Simulation summary

| formula | space group | system | theory | remark | principal ⁴⁷Ti hyperfine value (smallest in size) [MHz] | principal ⁴⁷Ti hyperfine value (middle in size) [MHz] | principal ⁴⁷Ti hyperfine value (largest in size) [MHz] | core-polarization part of the isotropic ⁴⁷Ti hyperfine coupling [MHz] |
|---|---|---|---|---|---|---|---|---|
| monoclinic ZrO2 | - | (Ti(Zr)–Mg(Zr)) defect complex, charge -1, spin 1/2, about C1 symmetry, nucleus: Ti with 7 O at 1.78 to 2.51 Å, part of the defect, 4.22 Å from the atom with the most spin | HSE06 | transition-metal guests' couplings missed their lab check; this charge is never the stable one | 0.02 | 0.05 | -0.12 | -0.03 |
| tetragonal SrTiO3 | I4/mcm | (Sc(Ti)–Na(Sr)) defect complex, charge -1, spin 1/2, about C1 symmetry, nucleus: Ti with 6 O at 1.86 to 2.07 Å, 2.05 Å from the atom with the most spin | HSE06 | this charge is never the stable one; some of the distortion may be the host's own | 3.14 | 3.68 | 3.88 | -1.46 |
| rutile TiO2 | - | Pd(Ti) defect, charge +1, spin 1/2, about C1 symmetry, nucleus: Ti with 6 O at 1.82 to 2.19 Å, 2.19 Å from the atom with the most spin | HSE06 | hardly checked against measurements for such a metal; a lower, rearranged state exists | 1.99 | 2.26 | 2.35 | -0.77 |